Calculated properties

With rev-vdW-DF2, we obtain for the reaction SiHSiH* → 2 SiH* on Rh(100) a Si-Si distance in the transition state (breaking bond) of 4.09 Å, a magnitude of the transition state's imaginary frequency (rigid slab) of 130 cm-1, a net Bader charge on the adsorbate in the transition state of 1.51 e and a zero-point correction to the forward barrier of -0.03 eV.
Calculations on SiH3SiH2_ad → SiH3_ad + SiH2_ad on Cl-precovered Mo3Si(110) (Si-term., 4.4 Cl_ad/nm²) (1.35 nm² cell) with rev-vdW-DF2 yield a Si-Si distance in the transition state (breaking bond) of 3.29 Å, a magnitude of the transition state's imaginary frequency (rigid slab) of 85 cm-1, a net Bader charge on the adsorbate in the transition state of -0.26 e and a zero-point correction to the forward barrier of -0.01 eV.
With rev-vdW-DF2, we obtain for Si3H8_ad → SiH3SiH2_ad + SiH3_ad on I-precovered NbSi2(10-12) (Si-term., 5.2 I_ad/nm²) (1.53 nm² cell) (remark: DFT didn't follow the whole path) a Si-Si distance in the transition state (breaking bond) of 2.71 Å, a magnitude of the transition state's imaginary frequency (rigid slab) of 77 cm-1, a net Bader charge on the adsorbate in the transition state of 0.07 e and a zero-point correction to the forward barrier of -0.02 eV.
With rev-vdW-DF2, we obtain for Si2H6* dissociation to 2 SiH3* on NiSi(111) (mixed Ni/Si termination) with a CO coverage of 8.6 nm⁻² (1.16 nm² cell) (remark: the saddle has no imaginary mode on a rigid slab; the surface itself rearranges; the layer rearranges into a higher form than its reference, and a lower one may exist; DFT didn't follow the whole path) a Si-Si distance in the transition state (breaking bond) of 3.04 Å, a net Bader charge on the adsorbate in the transition state of 0.32 e and a zero-point correction to the forward barrier of 0.06 eV.